Simulation summary

| Formula | Case | Theory | Remark | Result |
|---|---|---|---|---|
| c-In₂O₃ | Zn_In-Va_O, most stable configuration of each charge state | r2SCAN meta-GGA | not checked against measurements | minimum principal component of the elastic dipole tensor, charge state +1, Fermi level at the valence band maximum (positive for expansion) -5.1 eV; middle eigenvalue of the elastic dipole tensor, charge state +1, EF at the valence band maximum (positive for lattice expansion) -1.5 eV; P1 in the +1 charge state for EF = Ev (elastic dipole principal values ordered P1 ≥ P2 ≥ P3, positive for dilatation of the crystal) 0.4 eV |
| (110) face of tungsten with 0.5 monolayer of atomic oxygen in a (2×1) superstructure on threefold-coordinated hollow sites | reaction H2O → OH* + H* (dissociative adsorption), 1.13 nm² simulation cell | rev-vdW-DF2//r²SCAN+rVV10 | r2SCAN+rVV10 missed its lab check on barriers | activation energy from the adsorbed state 0.38 eV; ETS relative to separated reactants -0.24 eV; backward reaction barrier 0.16 eV |
| the aqueous equilibrium [Cr(C3H4N2)(H2O)5]³⁺ + C3H4N2 ⇌ [Cr(C3H4N2)2(H2O)4]³⁺ + H2O | ligand, in any protonation state: imidazole | r²SCAN-D4/SMD//B3LYP-D4 with 12 explicit outer waters | the same calculation in ωB97M-V/SMD missed its lab check; the method's mean absolute error on like measurements is 2.9 log units | log stability constant (log₁₀ K) at 25 °C 3.7 |
| hydroxylated monoclinic HfO₂(1̄11) surface (terminal OH 2.3 nm⁻², bridging OH 2.3 nm⁻²) after OH-to-Cl substitution of 3.1 nm⁻² | recoil ejection of HfCl2 from the surface, outward-normal kick to the whole HfCl₂ group incl. shared ligands, 5 Hf-O and 3 Cl-Hf bonds to the surface, Hf 1.83 Å below the highest atom, 1.31 nm² cell, 0 K | r2SCAN meta-GGA | not checked against measurements | ΔE for removal of neutral HfCl₂ to infinity (all atoms frozen) 19.71 eV |
| the second transition state in the aqueous cleavage of the Ge-N bond of GeF3-NH2 (a cluster model of the oxidised surface of a nitride of Ge) by HCl | 3 further explicit waters, etchant at 1 mol/L, its parts already together, associative path; at this point: H transfer | ωB97M-V/SMD//B3LYP-D4 | - | Ge-N Wiberg bond order (bond to the leaving group) 0.73; intrinsic atomic orbital partial charge on the central germanium atom 1.67 e; partial charge on the leaving nitrogen from intrinsic atomic orbital analysis -0.87 e |
| substitutional Zr at a top-layer Co site of the Co/Si-terminated CoSi₂(110) surface | Zr moves off-site on relaxation | BEEF-vdW on rescaled rev-vdW-DF2 geometries | the same calculation in rev-vdW-DF2 missed its lab check on pure metals | ΔE for host + Zr(s) → host with Zr replacing one Co + Co(s, ferromagnetic) 0.04 eV; ΔE_seg (this site minus the equivalent site at 3.8 Å depth) -1.93 eV |
| bare Cu(111) | surface Cu atom (bonded to 9 Cu, and to N of the adsorbate; 0.2 Å above the adsorbate-free surface's top heavy atom) beside intact adsorbed As(NMe2)3, coverage 1.14 per nm² | r²SCAN ΔSCF on r²SCAN+rVV10 geometries | its lab check passed, but had no case like this | Cu 2p3/2 BE (vs. EF, one-point calibration to experiment) 932.50 eV; Cu 2p3/2 CLS relative to the substrate component -0.31 eV; initial-state contribution to the Cu 2p3/2 core-level shift relative to the substrate peak -0.29 eV; final-state component of the Cu 2p3/2 CLS (referenced to the substrate line) -0.02 eV |
| SiO₂(101) (α-cristobalite, 4.9 single silanols/nm²) | band of the symmetric Si-C stretch of CH3 bonded to Si (mixed with the symmetric Si-O stretch of O bonded to two Si; one mode per cell) at the reacting site before the step O-SiMe3* + SiH2(NEt2)2 → O-SiH2(NEt2)* + SiMe3(NEt2) (earlier: SiMe3(NMe2) binds at O-H and loses NMe2 as HNMe2), slab model with a cell area of 1.6 nm² | GGA-PBEsol | - | mean length of the bonds involved in the stretch 1.864 angstrom |